Calculated properties

With SOGGA, we obtain for HfRu3N4 (space group Pm-3m, no. 221) an average DOS within approximately ±0.2 eV of the Fermi level of 0.888 states/eV per atom, a spin polarization near the Fermi level of -5.05 %, a c11 of 588.4 GPa, a c12 of 194.4 GPa, a c44 of -3.52 GPa and a maximum local spin moment of 0.666 Bohr magnetons.
Calculations on Sc4GaAl3N8 (space group R3m, no. 160) with HSE06 hybrid DFT yield a calculated band gap of 1.25 eV.
With r2SCAN+D3(BJ), we obtain for chalcopyrite InGaP2 (space group I-42d) a volume per atom of 22.5 Å³ per atom.
Calculations on h-boron nitride (+4.5% shear deformation between [1-100] and [0001]) with vdW-DF3-opt2 yield a lowest optical phonon frequency at Γ (imaginary shown as negative) of 48.93 1/cm.
With HSEsol, we obtain for AuCu2Zn (space group I4/mmm, no. 139) a calculated band gap of 0.00 eV.
Calculations on Y2Au3Zn (space group R-3m, no. 166) with DFT (PBEsol) yield a heat of formation of -0.60 eV per atom.
Calculations on D019 Mn3Ge (-1.2% biaxial strain parallel to (11-20)) with r2SCAN+rVV10 yield an average DOS within approximately ±0.2 eV of the Fermi level of 0.676 states/eV per atom, a spin polarization near the Fermi level of -17.06 % and a maximum local spin moment of 3.487 Bohr magnetons. When unstrained Mn3Ge (D0_19, P63/mmc) is measured, the ordered moment is 2.4 μB (for Mn, 77 K, composition Mn3.4Ge).
With r2SCAN meta-GGA, we obtain for CdBe4S2Se3 (space group R3m, no. 160) a lowest optical phonon frequency at Γ (imaginary shown as negative) of 44.13 1/cm, a ⟨ε_∞⟩ of 5.511, a directionally averaged long-wavelength refractive index of 2.348 and an extraordinary minus ordinary refractive index of 0.061.
Calculations on BaAu2In2 (space group I4/mmm, no. 139) with HSE06 hybrid DFT yield a lowest optical phonon frequency at Γ (imaginary shown as negative) of 49.39 1/cm.
With DD-r2SCANH, we obtain for wurtzite cadmium selenide (space group P63mc, no. 186) a calculated smallest valence-to-conduction band gap at the same k-point of 1.674 eV. When it is measured, the band gap is 1.7 eV (hexagonal).
Calculations on MgCd3S4 (space group P-43m) (-1.6% biaxial strain in the (001) plane) with DFT (PBEsol) yield a volume per atom of 23.9 Å³ per atom.
With r2SCAN meta-GGA, we obtain for CsK3RbF5 (space group Cm) a ⟨ε_∞⟩ of 2.050 and a directionally averaged long-wavelength refractive index of 1.432.
Calculations on MnCo4Tl2In (space group Pmmm) with HSE06 hybrid DFT (remark: doubtful: the cell isn't fully relaxed) yield an average DOS within approximately ±0.2 eV of the Fermi level of 0.277 states/eV per atom, a spin polarization near the Fermi level of -16.48 % and a maximum local spin moment of 4.292 Bohr magnetons.
With PET-OMAD-S (machine-learned potential), we obtain for Sc3MgGa2 (space group P4/mmm, no. 123) a c44 of 65.53 GPa and a ν (Hill average) of 0.277.
With r2SCAN+D4+SOC, we obtain for Cu2ZnSiS2Te2 (space group C2, no. 5) (+0.75% biaxial strain parallel to (001)) a volume per atom of 21.8 Å³ per atom.
With r2SCAN meta-GGA, we obtain for Zr2Mo3Cr (space group R-3m) a volume per atom of 17.4 Å³ per atom.